{"compound": "tungsten", "space_group": "Im-3m", "system": "[1-10] step on the (110) surface, unreconstructed, monatomic step, from vicinal (5 5 -2), terrace width 7.9 Å", "method": "PBEsol", "remark": "such dipoles came out smaller than the few measured ones", "step dipole moment per repeat unit (positive when it reduces the work function) [D]": 0.444}